DFT results

DFT-PBEsol predicts that Nb$_{\mathrm{Ge}}^{×}$ (next to 8 Nb and 2 Ta) in TaNb$_4$Ge$_3$ (space group C2/c, #15) (32-atom cell, from the pure elements) has a defect formation energy of 2.43 eV.

DFT-r2SCAN gives Al$_{\mathrm{Zn}}$ in La$_6$CoZn$_2$ (space group P$\bar{6}$2m, #189) (1 in 6) a density of states N(E) averaged over approximately E$_F$ ± 0.4 eV of 1.140 states/eV per atom.

DFT-PBEsol gives Si substituting for Al (site 4 of 6) in ScAl3N4 (space group P3m1) (1 in 18) a total spin magnetic moment of the cell of 0.994 μ_B and a maximum spin magnetic moment on a single atom of 0.104 μ_B.

DFT-r2SCAN gives CsRb3F8 (space group Immm) a ρ$_{calc}$ of 3.874 g/cm³, a mean nearest-neighbor separation of 2.214 Å, a lattice parameter a of 5.637 Å, a length of lattice vector b of 7.326 Å, a lattice constant c of 11.23 Å and an avg. distance from Cs to its 2 NNs of 2.663 Å.

DFT-HSE06 gives NiCo$_2$Pd (space group P3m1, #156) a theoretical E$_g$ of 0.00 eV.

DFT (LDA) gives a Ni$_8$SnAs$_2$(100) slab (space group P$\bar{1}$, #2) (12.3 Å film) a density of states N(E) averaged over approximately E$_F$ ± 0.2 eV of 0.710 states/eV per atom.

DFT-r2SCAN predicts that Rb$_{\mathrm{Ba}}$ in BaNi$_3$Ga$_2$ (space group P$\bar{1}$, #2) (1 in 4) has an energy of substitution of 1.56 eV.

DFT-HSE06 predicts that a zinc blende BePo(110) slab (8.2 Å film) has a surface energy σ of 0.34 J/m².

DFT-PBEsol predicts that Hf$_3$Zr$_2$Ti$_2$N$_7$ (space group C2/m, #12) has a density of states N(E) averaged over approximately E$_F$ ± 0.4 eV of 0.381 states/eV per atom.

r²SCAN+SOC predicts that Sr$_{\mathrm{i}}^{×}$ in SrCu (space group Pnma, #62) (32-atom cell) has a density of states N(E) averaged over approximately E$_F$ ± 0.4 eV of 0.564 states/eV per atom.

MS-PBEl predicts that a (001) film of Ta2Rh2In (about 8 Å thick (on the ordered crystal's own axes)) has an E$_{vac}$ − E$_F$ of 4.45 eV.

DFT-PBEsol gives BaPdTe (space group I4$_1$md, #109) a lowest optical phonon frequency at Γ (imaginary shown as negative) of 47.42 cm⁻¹.

AM05 gives Sn substituting for P (site 3 of 5) in In4Al4P7As (space group P2) (1 in 14) (remark: doubtful) a total spin magnetic moment of the cell of 0.078 μ_B and a maximum spin magnetic moment on a single atom of 0.027 μ_B.

rev-vdW-DF2 gives V$_{\mathrm{Ba}}^{×}$ (5-fold site) in Ba$_4$Ag$_2$Ga (space group R$\bar{3}$m, #166) (28-atom cell) a density of states N(E) averaged over approximately E$_F$ ± 0.4 eV of 0.866 states/eV per atom.

DFT-HSE06 predicts that a SrRhAs(11$\bar{2}$0) slab (space group P6$_3$/mmc, #194) (6.2 Å film) (remark: doubtful: it includes the strain energy of another functional's geometry) has a surface energy σ of 0.92 J/m².

DFT-PBEsol gives the (100) surface of Hf3ZnGa3 (space group C2/m) (9.5 Å film) a surface energy σ of 1.94 J/m².